Calculated properties

amorphous Ga-Zn-O with Ga:Zn = 2:1, O atom (bonded to 2 Ga and 1 Zn; 3.19 Å from the defect) at interstitial H (charge -1; as H on metal; nearest metals Ga at 1.6 Å, Ga at 3.3 Å, Ga at 3.4 Å, Ga at 3.5 Å and Ga at 3.5 Å) / LAK on r2SCAN geometries (remark: such values missed their lab check; a learned potential made the glass; usually not the lowest form at this charge; the sign means little, as η is near 1) / electric quadrupole coupling constant C_Q of the O-17 nucleus: 4.53 MHz